First-principles data

Q: What does LAK on r2SCAN geometries give for an O atom (bonded to 1 In, 1 Ga and 2 Zn; 3.45 Å from the defect) at an O vacancy (charge +2; the missing O was bonded to 1 In, 1 Ga and 1 Zn; nearest metals In at 2.1 Å, Zn at 2.2 Å, Ga at 2.4 Å, Zn at 2.9 Å and Zn at 3.0 Å) in InGaZnO4 in the amorphous phase (remark: such values missed their lab check; a learned potential made the glass; the sign means little, as η is near 1)?
A: The electric quadrupole coupling constant C_Q of the O-17 nucleus is -0.95 MHz.